Simulation summary

1. Bi4O7 (space group P-1, No. 2): derived from HSE06, and from the study of self-trapping (r²SCAN, with the carrier's self-interaction removed), with any spin-orbit correction theoretical band gap (including any spin-orbit correction) minus the self-trapped hole level depth 1.16 eV
2. La3SbO7 (space group Cmcm, No. 63): derived from HSE06, and from the study of self-trapping (r²SCAN, with the carrier's self-interaction removed), with any spin-orbit correction theoretical band gap (including any spin-orbit correction) minus the self-trapped hole level depth 2.56 eV
3. CaLaGa3OS6 (space group Cmm2, No. 35): derived from HSE06, and from the study of self-trapping (r²SCAN, with the carrier's self-interaction removed), with any spin-orbit correction theoretical band gap (including any spin-orbit correction) minus the self-trapped hole level depth 2.82 eV
4. CuCdAsO4 (space group Cmcm, No. 63): derived from HSE06, and from the study of self-trapping (r²SCAN, with the carrier's self-interaction removed), with any spin-orbit correction theoretical band gap (including any spin-orbit correction) minus the self-trapped hole level depth 0.64 eV
5. AlS (space group R-3m, No. 166): derived from HSE06, and from the study of self-trapping (r²SCAN+rVV10, with the carrier's self-interaction removed), with any spin-orbit correction theoretical band gap (including any spin-orbit correction) minus the self-trapped hole level depth 1.67 eV
6. CaCN2 (space group R-3m, No. 166): derived from HSE06, and from the study of self-trapping (r²SCAN, with the carrier's self-interaction removed), with any spin-orbit correction theoretical band gap (including any spin-orbit correction) minus the self-trapped hole level depth 3.95 eV
7. Ag2PbP2O7 (space group P-1, No. 2): derived from HSE06, and from the study of self-trapping (r²SCAN, with the carrier's self-interaction removed), with any spin-orbit correction theoretical band gap (including any spin-orbit correction) minus the self-trapped hole level depth 1.62 eV
8. Ti2Sn3O10 (space group Cmm2): derived from HSE06, and from the study of self-trapping (r²SCAN, with the carrier's self-interaction removed), with any spin-orbit correction theoretical band gap (including any spin-orbit correction) minus the self-trapped hole level depth 2.22 eV
9. β-SrCN2 (space group R-3m, No. 166): derived from HSE06, and from the study of self-trapping (r²SCAN+rVV10, with the carrier's self-interaction removed), with any spin-orbit correction theoretical band gap (including any spin-orbit correction) minus the self-trapped hole level depth 3.37 eV
10. LiHfON (space group I41md): derived from HSE06, and from the study of self-trapping (r²SCAN+rVV10, with the carrier's self-interaction removed), with any spin-orbit correction theoretical band gap (including any spin-orbit correction) minus the self-trapped hole level depth 2.88 eV
11. Rb2GeS3 (space group C2/m, No. 12): derived from HSE06, and from the study of self-trapping (r²SCAN, with the carrier's self-interaction removed), with any spin-orbit correction theoretical band gap (including any spin-orbit correction) minus the self-trapped hole level depth 2.09 eV
12. AgGa5Se4S4 (space group P-4): derived from HSE06, and from the study of self-trapping (r²SCAN, with the carrier's self-interaction removed), with any spin-orbit correction theoretical band gap (including any spin-orbit correction) minus the self-trapped hole level depth 1.63 eV